compound  symmetry  theory  result
C19H38O7  P1  r2SCAN+rVV10  electron effective mass m* along a direction tilted 15° from the reciprocal axis b* 1.0 m_0; electron m* at 5° relative to the a axis 1.4 m_0; effective mass of electrons along the ab-plane normal 37 m_0
InMnLaSe3  Pnma  r2SCAN+rVV10  electron effective mass along the a axis 1.6 m_0; b-axis electron effective mass 2.4 m_0; electron mass parallel to the c-axis 4.2 m_0
CdAu2F8  P4/mcc  r²SCAN  in-plane (ab) electron effective mass 2.5 m_0; electron mass parallel to the c-axis 0.96 m_0
IrUS4  P2/m  r2SCAN+rVV10  b-axis electron effective mass 3.9 m_0
CsSnIBr2  P4/mmm  r2SCAN+rVV10  in-plane (ab) electron effective mass 1.0 m_0; electron mass parallel to the c-axis 0.040 m_0
Na7U5Si4O24  P-1  r2SCAN+U  electron effective mass along the a axis 43 m_0
Al2HgCl8  C2/c  r2SCAN+rVV10  b-axis electron effective mass 1.1 m_0; mn* at 2° to the bc-plane normal 1.4 m_0; me* (2° from [001]) 1.6 m_0
ordered Rb1.5K0.5CeSe3  C2/m  r2SCAN+rVV10  b-axis electron effective mass 16 m_0
Tm2TbNa3Te6  C2/m  r2SCAN+rVV10  electron effective mass along the a axis 0.39 m_0; b-axis electron effective mass 0.39 m_0; effective mass of electrons along the ab-plane normal 0.64 m_0
SnPuNa2Cl8  P2/m  r2SCAN+rVV10  b-axis electron effective mass 2.5 m_0; electron effective mass me* at 3° to [101] 2.9 m_0
PdMnS4  Imma  r²SCAN  electron mass parallel to the c-axis 0.46 m_0; b-axis electron effective mass 0.47 m_0; electron effective mass along the a axis 0.57 m_0
CoSbS3  Pnma  r²SCAN  electron effective mass along the a axis 0.70 m_0; b-axis electron effective mass 1.0 m_0; electron mass parallel to the c-axis 2.2 m_0
Ca2O2Br2  C2/m  r2SCAN+rVV10  b-axis electron effective mass 0.46 m_0; electron effective mass along the a axis 50 m_0
MnCuO3  P-1  r2SCAN+U  electron effective mass me* at 20° to [101] 0.57 m_0; electron effective mass me* at 11° to [10−1] 1.3 m_0; effective mass of electrons at an angle of 20° to the crystallographic b axis 4.7 m_0
LiLaZn2H8  P-3  r²SCAN  in-plane (ab) electron effective mass 1.1 m_0; electron mass parallel to the c-axis 4.2 m_0
RbAu(N3)4  C2/c  r²SCAN  electron effective mass me* at 13° to [101] 2.3 m_0; b-axis electron effective mass 5.8 m_0; me* (23° from [001]) 17 m_0